DFT results

transition-state theory on optB88-vdW//r²SCAN+rVV10 predicts that the reaction O-H* + MoO2Br2 → O-MoO2Br* + HBr on amorphous WO3 with 4.1 OH per nm² (a model of tungsten's native oxide) (1.46 nm² cell, gas at 10 Pa) (remark: r2SCAN+rVV10 missed its lab check on sticking probabilities; one patch of a glass that a learned potential made) has a Arrhenius activation energy of the reaction from the adsorbed state (250 °C) of 0.58 eV, a log10 of the rate constant of the reaction from the adsorbed state in s⁻¹ (250 °C) of 6.5, a log10 of the reverse rate constant in s⁻¹ (250 °C) of 9.9 and a log10 of the reaction probability per collision (250 °C) of -3.8. transition-state theory with Eckart tunneling on r²SCAN-D4//ωB97X-D3(BJ) gives the gas-phase ligand exchange Rh(cod)Cp + AlCl3 → Rh(cod)Cl + AlCpCl2 (cod: 1,5-cyclooctadiene) (remark: not checked against measurements; in ωB97M-V at 300 °C it's limited by the products' separation, so only an upper bound; overstated, as the saddle lies below the reactants) a log10 of the rate constant in cm³ molecule⁻¹ s⁻¹ (100 °C, high-pressure limit) of -25.4, a log10 of the rate constant in cm³ molecule⁻¹ s⁻¹ (200 °C, high-pressure limit) of -21.7, a log10 of the rate constant in cm³ molecule⁻¹ s⁻¹ (300 °C, high-pressure limit) of -19.2 and a log10 of the rate constant in cm³ molecule⁻¹ s⁻¹ (400 °C, high-pressure limit) of -17.5. DFT-PBEsol predicts that Ta$_{5}$Ni$_{4}$P$_{4}$ (I4/m) (crystal structure from r2SCAN) has a mean Fermi velocity of 3.03 ×10⁵ m/s. r²SCAN+rVV10 gives the band of the Al-N stretch of NH bonded to Al and Hf (mixed with the motion of the slab's own bonds; one mode per cell) at the reacting site after the step N-H* + Hf(NEtMe)4 → N-Hf(NEtMe)3* + HNEtMe on AlN(10-10), with one NH2 on each top Al and one H on each top N (0.9 nm² cell) (remark: noisy force constants; the product may have lower forms) a harmonic wavenumber of 813 cm-1. ωB97M-V//ωB97X-D3(BJ) predicts that the gas-phase dissociation B(vinyl)⁻ → B⁻ + C2H3 (remark: not checked against measurements) has a dissociation energy at 0 K of 4.64 eV. DFT-r2SCAN predicts that the 180-degree domain wall lying in (100) in ferroelectric Pca21 Hf$_{0.75}$Ce$_{0.25}$O$_{2}$ (with the tetragonal pattern kept and the polar layers shifted by half a cell, cations ordered with one Ce in each 12-atom cell) (remark: not checked against measurements; the cell's two walls may interact) has a wall energy of 255.5 mJ/m² and a barrier for the whole wall to move one step (with oxygen staying in its cation tetrahedron) of 41.2 mJ/m². r²SCAN-D4//ωB97X-D3(BJ) gives the gas-phase ion-pair formation e⁻ + ZrCl3(StBu) → ZrCl3⁻ + StBu⁺ (rearranged) + e⁻ (remark: not checked against measurements; a ground state's spin is unsure) a thermochemical threshold energy at 0 K of 8.57 eV. ωB97M-V/SMD//B3LYP-D4 with no outer waters gives the aqueous conversion of [HfF4(H2O)2] (octahedral, singlet) to [HfF4(H2O)3] (capped trigonal prismatic, singlet) (reaction balanced with liquid water) (remark: not checked against measurements) a standard Gibbs energy change at 25 °C of 15.5 kJ/mol. ωB97M-V without VV10//ωB97X-D3(BJ) gives gaseous Hthd (name: 2,2,6,6-tetramethyl-3,5-heptanedione (enol)) a dipole moment of 2.82 D and a mean static electronic polarizability of 21.9 Å³. optB88-vdW//rev-vdW-DF2 gives scission of surface-bound CCO into surface-bound CO and a carbon adatom on Rh(111) (remark: not checked against measurements) a reaction energy (each species adsorbed separately) of -0.66 eV. ωB97M-V/SMD//B3LYP-D4 predicts that the fourth transition state in the aqueous cleavage of the Si-N bond of Si(NH2)3-NHCH3 (a cluster model of SiCN) by HF with H3O⁺ (3 further explicit waters, etchant at 1 mol/L, its parts already together, associative path; at this point: Si-F forms) has a Si-N Wiberg bond order (bond to the leaving group) of 0.51, an intrinsic atomic orbital charge on the central Si of 1.73 e, an intrinsic atomic orbital charge on the leaving N of -0.63 e and a Si-F Wiberg bond order (forming bond) of 0.15. r²SCAN + Boltzmann transport with a constant mean free path predicts that L12 ScIn$_{3}$ (crystal structure from r2SCAN) (remark: not checked against measurements) has a transverse orbital magnetoresistance Δρ/ρ (averaged over three axes, with field times mean free path at 100 T nm) of 1.6 %, a transverse orbital magnetoresistance Δρ/ρ (averaged over three axes, with field times mean free path at 1000 T nm) of 37 %, a longitudinal orbital magnetoresistance Δρ/ρ (averaged over three axes, with field times mean free path at 100 T nm) of 1.2 % and a longitudinal orbital magnetoresistance Δρ/ρ (averaged over three axes, with field times mean free path at 1000 T nm) of 22 %. r²SCAN ΔSCF on r²SCAN+rVV10 geometries predicts that a C atom (in C3H7Cl2Si; bonded to 2 H, C and Si) of reacted Si(nPr)Cl3 (split into C3H7Cl2Si (on Hf and O) and Cl (on Hf)) on hydroxylated monoclinic HfO$_{2}$ ($\bar{1}$11) facet with 2.3 terminal OH and 2.3 μ-OH groups per nm² (coverage 0.76 × 10¹⁴ cm⁻²) (remark: its lab check passed, but had no case like this; other products may be lower) has a core-level C 1s binding energy (from the vacuum level of the adsorbate-free surface, calibrated to one measured line) of 289.27 eV. optB88-vdW//rev-vdW-DF2 predicts that CH$_{3}$OH* on Co/Si-terminated CoSi(100) (remark: the same calculation in rev-vdW-DF2 missed its lab check) has an adsorption energy (negative if bound) of -0.85 eV and a formation energy (against CH4(g), H2O(g) and H2(g)) of 0.30 eV. r²SCAN+rVV10 gives a free-standing (100) film of 6 cation layers cut from polar orthorhombic (Pca21) Hf0.5Zr0.5O2 (polar axis c, Hf and Zr in alternate planes, at +1.5% biaxial strain, bare) (remark: this method missed its lab check; it may have no barrier to the lower form; only metastable) a change from the bulk in the spacing between cation layers 1 and 2 (counted from the polarization's positive face) of 1.2 %, a change from the bulk in the spacing between cation layers 2 and 3 (counted from the polarization's positive face) of 1.0 %, a change from the bulk in the spacing between cation layers 3 and 4 (counted from the polarization's positive face) of 0.7 %, a change from the bulk in the spacing between cation layers 4 and 5 (counted from the polarization's positive face) of 1.0 % and a change from the bulk in the spacing between cation layers 5 and 6 (counted from the polarization's positive face) of 1.4 %. r²SCAN+rVV10 gives one HCl molecule in amorphous SiO2 with one OH group to six Si (modelled as Si36O75H6) (at one cell's lowest site, centred 2.8 Å from the nearest atom of the undisturbed glass, closest contact H to O 1.86 Å) (remark: not checked against measurements; the glass is a bond-switching model) a solution energy (from the free gas, negative if bound) of -0.47 eV and a zero-point correction to the solution energy of 0.06 eV.